Within RPBE//rev-vdW-DF2, NH2NH on the (110) surface of molybdenum precovered with 2.9 (CH3)3CN species per nm² (surface cell area 1.75 nm²) (remark: the same calculation in rev-vdW-DF2 missed its lab check on clean surfaces; the clean surface's cell may differ in width) is found to have a ΔE_ads relative to the clean surface (positive = weaker adsorption) of 0.69 eV. Within rev-vdW-DF2, NH3 adsorbed on Ru(0001) precovered with 1.9 acac per nm² (1.59 nm² cell, acac: acetylacetonate) (remark: this method missed its lab check on clean surfaces; the clean surface's cell may differ in width) is found to have a ΔE_ads relative to the clean surface (positive = weaker adsorption) of -0.43 eV.